Simulation summary

Calculations on a Zn atom (bonded to 3 O and 1 H; to 3 O without the defect; 1.75 Å from the defect) at an O vacancy holding one H (charge -1; as H on metal; the missing O was bonded to 4 Zn; nearest metals Zn at 1.4 Å, Zn at 1.6 Å, Zn at 1.8 Å, Zn at 2.2 Å and Zn at 3.6 Å) in Ga-Zn-O in the amorphous phase (Ga:Zn at. ratio 1:5) with HSE06 on r2SCAN geometries (remark: such values missed their lab check; a learned potential made the glass; metals trap two of the electrons, and in HSE06 such forms are almost never as stable as charge +1) yield a quadrupole coupling C_Q of ⁶⁷Zn of 26.6 MHz.